orthorhombic bismuth tantalate | r²SCAN | electron mass (along c): 0.85 m_e | electron mass (along b): 0.92 m_e | electron mass (along a): 2.6 m_e
Y$_2$Pd$_9$Sn (No. 123) | r²SCAN | states at Fermi level with spin-orbit coupling: 0.34 per eV per atom
MgGa4 (I4/mmm) | r²SCAN | colour CIELAB (L*): 89 | colour CIELAB (a*): -3 | colour CIELAB (b*): -1 | colour CIELAB (C*): 3
TiVAs (No. 62) | r²SCAN | permittivity at 633 nm (ε1): 0.18 | permittivity at 633 nm (ε2): 22
K$_3$AcNp$_2$S$_6$ (No. 12) | r²SCAN+rVV10 shifted to the HSE06 gap | refractive index at 589 nm (perpendicular to the ab plane): 2.16 | refractive index at 589 nm (along b): 2.90 | refractive index at 589 nm (along a): 2.92
Cs2MnAlTe4 (Fddd) | r²SCAN+rVV10 | net moment: 0.0 μB/atom
Ca$_3$CdS$_4$ (No. 123) | r²SCAN | energy of formation: -2.0 eV/atom
V$_3$Zn$_3$Al (No. 176) | r²SCAN | electrons per atom (filled shells, V 3d): 4.1 | band centre from the Fermi level (filled shells, V 3d): -1.54 eV | electrons per atom (filled shells, Zn 3d): 9.9 | band centre from the Fermi level (filled shells, Zn 3d): -7.63 eV | electrons per atom (filled shells, Al 3p): 2.8 | band centre from the Fermi level (filled shells, Al 3p): -3.16 eV